Calculations on HCO adsorbed on Ru(0001) already carrying 2.9 PF3 adsorbates per square nanometre (1.02 nm² cell) with r2SCAN+rVV10//rev-vdW-DF2 (remark: the same calculation in rev-vdW-DF2 missed its lab check on clean surfaces; an adsorbed state may be short-lived) yield an adsorption energy penalty vs. the clean surface (positive = weaker binding) of 0.01 eV.
With RPBE//rev-vdW-DF2, we obtain for SiHCl3 adsorbed on the Cl-precovered (8.5 nm⁻²), Co/Si-terminated CoSi(100) surface (1.17 nm² cell) (remark: the same calculation in rev-vdW-DF2 missed its lab check on clean surfaces; the surface itself rearranges; a pose with a barely broken bond is lower; an adsorbed state may be short-lived; it may split as it lands; it binds differently on the clean surface) an adsorption energy penalty vs. the clean surface (positive = weaker binding) of 0.20 eV.
Calculations on (CH3)2NNH2 adsorbed on Mo(110) already carrying 2.9 (CH3)3CN adsorbates per square nanometre (1.75 nm² cell) with optB88-vdW//rev-vdW-DF2 (remark: the same calculation in rev-vdW-DF2 missed its lab check on clean surfaces; the clean surface's cell may differ in width) yield an adsorption energy penalty vs. the clean surface (positive = weaker binding) of 1.19 eV.
With rev-vdW-DF2, we obtain for AlCl3F adsorbed on an aluminum-terminated Al3Ta(110) slab precovered with 8.6 fluorine atoms per nm² (1.4 nm² cell) (remark: this method missed its lab check on clean surfaces; the surface itself rearranges; an adsorbed state may be short-lived; it binds differently on the clean surface) an adsorption energy penalty vs. the clean surface (positive = weaker binding) of 0.60 eV.
Calculations on SiH2I adsorbed on Si-terminated NbSi2(10-12) with 13.7 × 10¹⁴ atoms/cm² of predeposited Si (1.53 nm² cell) with RPBE//rev-vdW-DF2 (remark: the same calculation in rev-vdW-DF2 missed its lab check on clean surfaces; a bond is so stretched that an adsorbate may be little more than its pieces; the layer has a lower arrangement that the search missed; the clean surface was searched harder than the layer) yield an adsorption energy penalty vs. the clean surface (positive = weaker binding) of 0.26 eV.
Calculations on Al(CH3)3(ads) on Al3Ti(110) (Al-term., 3.6 CH3CH(CH3)O/nm² preadsorbed) (1.4 nm² cell) with r2SCAN+rVV10//rev-vdW-DF2 (remark: the same calculation in rev-vdW-DF2 missed its lab check on clean surfaces; an adsorbed state may be short-lived; it binds differently on the clean surface) yield an adsorption energy penalty vs. the clean surface (positive = weaker binding) of 0.68 eV.
Calculations on WCl5 on Si-terminated tetragonal WSi2(112) in the presence of preadsorbed chlorine (6.4 × 10¹⁴ atoms/cm²) (1.24 nm² cell) with optB88-vdW//rev-vdW-DF2 (remark: the same calculation in rev-vdW-DF2 missed its lab check on clean surfaces; the surface itself rearranges; the layer has a lower arrangement that the search missed; may include a further rebuilding of the surface; it binds differently on the clean surface) yield an adsorption energy penalty vs. the clean surface (positive = weaker binding) of 2.11 eV.
Calculations on Sc(Me-amd)Cp2 adsorbed on Al/Sc-terminated Al3Sc(111) precovered with 15.3 Al per nm² (2.03 nm² cell, Me-amd: N,N'-dimethylacetamidinate) with rev-vdW-DF2 (remark: this method missed its lab check on clean surfaces; the surface itself rearranges; the layer rearranges into a higher form than its reference, and a lower one may exist; the clean surface was searched harder than the layer) yield an adsorption energy penalty vs. the clean surface (positive = weaker binding) of 0.29 eV.